r2SCANh run on SrCa2P2 (space group P-3m1) finished: formation energy = -1.4 eV atom⁻¹
r2SCAN+rVV10 run on Li3GdF6 (space group P21/m) finished: formation energy = -3.6 eV atom⁻¹
DFT-r2SCAN run on UNiAs2 (space group P4/nmm) finished: formation energy = -0.8 eV atom⁻¹
r2SCAN+rVV10 run on Pb3(CO3)2F2 (space group C2) finished: formation energy = -1.8 eV atom⁻¹